First-principles data

When orthorhombic ScFeOs (space group Imma, no. 74) is calculated with r2SCAN meta-GGA, the resistivity times mean free path along worst axis is 18.8 ×10⁻¹⁶ Ω m² and the spin polarisation of current is -2 %.
We ran r2SCAN meta-GGA on tetragonal SrNiRhP2 (space group I-4m2, no. 119) and found that its resistivity times mean free path along worst axis is 25.5 ×10⁻¹⁶ Ω m².
We ran r2SCAN meta-GGA on NbSe4 (space group P4/mcc) and found that its resistivity times mean free path along worst axis is 61.5 ×10⁻¹⁶ Ω m².
We ran r2SCAN meta-GGA on orthorhombic YSc2Se4 (space group Cmcm, no. 63) and found that its resistivity times mean free path along worst axis is 69.4 ×10⁻¹⁶ Ω m².
We ran r2SCAN meta-GGA on tetragonal NiPt8 (space group I4/mmm, no. 139) and found that its resistivity times mean free path along worst axis is 8.11 ×10⁻¹⁶ Ω m².
We ran r2SCAN meta-GGA on tetragonal SrPd2GaGe (space group P4/nmm, no. 129) and found that its resistivity times mean free path along worst axis is 21.3 ×10⁻¹⁶ Ω m².
When Zr3FeAl3Sn2 (space group P-62m) is calculated with r2SCAN meta-GGA, the resistivity times mean free path along worst axis is 95.3 ×10⁻¹⁶ Ω m².
When monoclinic PtAuGe3 (space group C2/m, no. 12) is calculated with r2SCAN meta-GGA, the resistivity times mean free path along worst axis is 25.3 ×10⁻¹⁶ Ω m².
When trigonal La2Ni3PdGa2 (space group P3m1, no. 156) is calculated with r2SCAN meta-GGA, the resistivity times mean free path along worst axis is 20.8 ×10⁻¹⁶ Ω m².
When trigonal Zr2NH2 (space group P-3m1, no. 164) is calculated with r2SCAN meta-GGA, the resistivity times mean free path along worst axis is 10.5 ×10⁻¹⁶ Ω m².
When hexagonal Ti4AuC2Sb (space group P-6m2, no. 187) is calculated with r2SCAN meta-GGA, the resistivity times mean free path along worst axis is 16.3 ×10⁻¹⁶ Ω m².
We ran r2SCAN meta-GGA on monoclinic triiron aluminide (space group P2/m, no. 10) and found that its resistivity times mean free path along worst axis is 11.5 ×10⁻¹⁶ Ω m² and its spin polarisation of current is 67 %.
We ran r2SCAN meta-GGA on Ca3MnN4 (space group Pmn21) and found that its resistivity times mean free path along worst axis is 172 ×10⁻¹⁶ Ω m² and its spin polarisation of current is 100 %.
When tetragonal Pd5GeAs (space group P4/mmm, no. 123) is calculated with r2SCAN meta-GGA, the resistivity times mean free path along worst axis is 15.8 ×10⁻¹⁶ Ω m².
When orthorhombic Y2Pd3Al5 (space group Ibam, no. 72) is calculated with r2SCAN meta-GGA, the resistivity times mean free path along worst axis is 47.0 ×10⁻¹⁶ Ω m².
We ran r2SCAN meta-GGA on hexagonal Ti3Pt3Al2 (space group P63/mcm, no. 193) and found that its resistivity times mean free path along worst axis is 32.1 ×10⁻¹⁶ Ω m².
We ran r2SCAN meta-GGA on tetragonal Ti5Ge2Bi (space group I4/mcm, no. 140) and found that its resistivity times mean free path along worst axis is 19.6 ×10⁻¹⁶ Ω m².
When monoclinic BaLa8Ir5 (space group C2/m, no. 12) is calculated with r2SCAN meta-GGA, the resistivity times mean free path along worst axis is 46.2 ×10⁻¹⁶ Ω m² and the spin polarisation of current is -8 %.
We ran r2SCAN meta-GGA on orthorhombic MnPd2Te2 (space group Ibam, no. 72) and found that its resistivity times mean free path along worst axis is 51.1 ×10⁻¹⁶ Ω m².
When LaZrRh2 (space group P4/mmm) is calculated with r2SCAN meta-GGA, the resistivity times mean free path along worst axis is 12.7 ×10⁻¹⁶ Ω m².
When orthorhombic BaRh2B2 (space group Fddd, no. 70) is calculated with r2SCAN meta-GGA, the resistivity times mean free path along worst axis is 42.7 ×10⁻¹⁶ Ω m².
We ran r2SCAN+rVV10 on rhombohedral Pd3In2Bi2 (space group R-3m, no. 166) and found that its resistivity times mean free path along worst axis is 16.0 ×10⁻¹⁶ Ω m².
We ran r2SCAN meta-GGA on MgPd2Cu (space group I4/mmm) and found that its resistivity times mean free path along worst axis is 16.7 ×10⁻¹⁶ Ω m².
We ran r2SCAN meta-GGA on orthorhombic Y11Rh4In9 (space group Cmmm, no. 65) and found that its resistivity times mean free path along worst axis is 81.3 ×10⁻¹⁶ Ω m².
We ran r2SCAN meta-GGA on NiGaSi (space group P4/nmm) and found that its resistivity times mean free path along worst axis is 11.7 ×10⁻¹⁶ Ω m².
When orthorhombic Hf3Zr6N (space group Cmc21, no. 36) is calculated with r2SCAN meta-GGA, the resistivity times mean free path along worst axis is 30.9 ×10⁻¹⁶ Ω m².
When tetragonal MoAlSb (space group I4mm, no. 107) is calculated with r2SCAN meta-GGA, the resistivity times mean free path along worst axis is 117 ×10⁻¹⁶ Ω m².
We ran r2SCAN meta-GGA on monoclinic Y2PtSi2 (space group C2/m, no. 12) and found that its resistivity times mean free path along worst axis is 29.4 ×10⁻¹⁶ Ω m² and its spin polarisation of current is 18 %.
We ran r2SCAN meta-GGA on rhombohedral Pd2Sn4Sb (space group R-3m, no. 166) and found that its resistivity times mean free path along worst axis is 12.1 ×10⁻¹⁶ Ω m².
We ran r2SCAN meta-GGA on tetragonal FePt5Ag2 (space group I4/mmm, no. 139) and found that its resistivity times mean free path along worst axis is 20.0 ×10⁻¹⁶ Ω m² and its spin polarisation of current is 39 %.
When hexagonal Y2Au6Si3 (space group P-62m, no. 189) is calculated with r2SCAN meta-GGA, the resistivity times mean free path along worst axis is 33.3 ×10⁻¹⁶ Ω m².
When monoclinic Ca3Hf2ZrAs6 (space group C2/m, no. 12) is calculated with r2SCAN meta-GGA, the resistivity times mean free path along worst axis is 88.3 ×10⁻¹⁶ Ω m².